According to r²SCAN, CsLiMnTe2 (I-4m2) (remark: not the ground state) has a lowest optical phonon frequency at Γ (imaginary shown as negative) of 49.88 1/cm.
At the GGA-PBEsol level, rhombohedral Ag2TlBiCl6 (R3) (biaxial ε_∥ = +2%, (0001) plane) shows a lowest optical phonon frequency at Γ (imaginary shown as negative) of 33.53 1/cm, a mean high-frequency relative permittivity of 4.524, an orientationally averaged refractive index in the long-wavelength limit of 2.127 and a n_e − n_o of -0.079.
At the GGA-PBEsol level, monoclinic In2Al2PSbAs2 (Pm) shows a lowest optical phonon frequency at Γ (imaginary shown as negative) of 52.33 1/cm.
According to r²SCAN, tetragonal V2Pt3Zn (P4/mmm) (-0.75% axial strain in the [001] direction) has a lowest optical phonon frequency at Γ (imaginary shown as negative) of 67.33 1/cm.